{"compound": "NaAsF6", "space_group": "Fm-3m", "method": "r2SCAN", "heat of formation [eV/atom]": -2.55}
{"compound": "Tc₂Th", "space_group": "P6₃/mmc", "method": "r2SCAN", "heat of formation [eV/atom]": -0.13}
{"compound": "Th₂COCl₂", "space_group": "P4̄m2", "method": "r2SCAN", "heat of formation [eV/atom]": -2.38}
{"compound": "Cu₉S₅", "space_group": "R3̄m", "method": "r2SCAN+rVV10", "heat of formation [eV/atom]": -0.17}